Crystal & Case & Theory & Ti(3d) character of the attached electron's orbital after anion fragmentation [%] & F(2p) character of the attached electron's orbital after anion fragmentation [%] & Excess-electron orbital weight outside the occupied shells of the isolated atoms (dissociated anion) [%] & ⟨r²⟩^(1/2) of the extra electron's orbital in the dissociated anion [angstrom] \\
\hline
gaseous TiF4(py) & name: tetrafluoro(pyridine)titanium & ωB97M-V//ωB97X-D3(BJ) & 73 & 14 & 10 & 1.1 \\